Compound & System & Theory & Remark & E(+1/0) − E$_{V}$, with E$_{V}$ of Si$_{0.75}$Ge$_{0.25}$ [eV] \\
\hline
near-interface V_O, SiO$_{2}$ on Si-strained Si$_{0.75}$Ge$_{0.25}$(001) & 2.7 Å into the amorphous SiO2 from interface 1, at a site bonded to 2 Si & DFT-r2SCAN & one site in one model; one charge is only metastable; the same calculation in HSE06 missed its lab check & -3.00 \\